Calculated properties

At the r2SCAN level, Ni3PtV [Cm] shows a zz component of the Pt electric-field-gradient tensor in its principal axis system of -8.23 ×10²¹ V/m² and a platinum electric field gradient (EFG) asymmetry parameter of 0.26.
According to HSE06, interstitial Bi in antiperovskite Ca3BiN [Pm-3m] has a (-1/0) charge transition level above the VBM of 0.07 eV and a (-1/0) charge transition level below the CBM of 0.98 eV.
At the r2SCAN + spin-orbit coupling level, electron carriers in yttrium oxytungstate [P2_12_12_1] (remark: The electrons are so heavy that they may hop rather than move in bands, which the calculation assumes) shows a peak thermoelectric power factor per relaxation time at 300 K of 3.4 ×10¹⁰ W/(m K² s), a peak thermoelectric power factor per relaxation time at 600 K of 3.5 ×10¹⁰ W/(m K² s) and a peak thermoelectric power factor per relaxation time at 900 K of 3.4 ×10¹⁰ W/(m K² s).
According to r2SCAN with HSE06 band edges, Cr on Zr's site in Cs2ZrF6 [P-3m1] (in the growth that favours it most) has a defect formation energy ΔH_D,q (q = 0, E_F = E_V) of 0.08 eV.
At the r2SCAN with HSE06 band edges level, interstitial Rb in Rb2Na3ReO6 [C2/m] (remark: further charges may be stable) shows a (0/+1) charge transition level above the VBM of 2.54 eV and a (0/+1) charge transition level below the CBM of 1.00 eV.
At the r2SCAN+rVV10 level, a cubic NbO(110)/monoclinic NbSe3(001) junction shows a work per unit area to separate the interface into two free surfaces of 1.47 J/m^2, a closest atomic contact across the interface of 2.53 Å and an interfacial contact potential of -2.86 eV.
At the r2SCAN + spin-orbit coupling level, Ba2Cr2CsF11 [I4/mmm] shows a MAE per unit volume of -0.028 MJ/m³ and an E_MCA of -0.024 meV per magnetic atom.
At the GW (G0W0@r2SCAN) level, dimagnesium titanate [P4_122] shows a computed energy gap of 5.88 eV.
At the r2SCAN+rVV10 level, AuF6Ir [P-1] shows a magnitude of the Ir spin magnetic moment with spin-orbit coupling of 0.36 Bohr magnetons and a total spin magnetic moment with spin-orbit coupling of 1.45 μB per formula unit.
According to r2SCAN + spin-orbit coupling, Cu2FeZn [P4mm] has a Fe orbital moment for magnetization along the c axis of 0.056 Bohr magnetons and a Fe orbital magnetic moment (spin quantization axis along a) of 0.057 Bohr magnetons.
According to HSE06, Zn vacancy in Ba2ZnO3 [C2/c] has a (+1/+2) charge transition level above the VBM of 0.74 eV and a (+1/+2) charge transition level below the CBM of 3.67 eV.
According to r2SCAN, BaIrO6Te [P312] has an rms vibrational amplitude of barium along a single axis at T = 298 K of 0.095 Å, an rms vibrational amplitude of iridium along a single axis at T = 298 K of 0.070 Å, an rms vibrational amplitude of tellurium along a single axis at T = 298 K of 0.070 Å and an rms vibrational amplitude of oxygen along a single axis at T = 298 K of 0.096 Å.
At the r2SCAN + spin-orbit coupling level, Ge2Sb2Se5 [P-3m1] (remark: The undoped crystal's own electrons and holes change the coefficient by 10 μV/K or more up to 10¹⁸ per cm³ at 600 K and up to 10¹⁹ at 900 K, and the second set's often at heavier doping and lower temperature too. Those values hang on the gap, and on giving electrons and holes the same relaxation time. r2SCAN usually makes a gap too narrow. HSE06 gives these bands a gap of 0.38 eV) shows an intrinsic Seebeck coefficient at 300 K of 12 μV/K.
At the r2SCAN level, the Mössbauer signal from 197Au nuclei in Al3AuSc2 [R-3m] shows a quadrupole splitting (QS) at the Au site of 0.76 mm/s, a zz component of the Au electric-field-gradient tensor in its principal axis system of 7.16 ×10²¹ V/m² and a gold electric field gradient (EFG) asymmetry parameter of 0.00.
At the r2SCAN + spin-orbit coupling level, V2SeS3 [C2/m] shows a m_orb(Se) for M ∥ b of 0.011 Bohr magnetons and a m_orb(Se) for M ∥ [−0.27 0 1] of 0.009 Bohr magnetons.
According to r2SCAN shifted to the HSE06 gap, Ca2F7Sr [Cm] has a constringence of 6.6.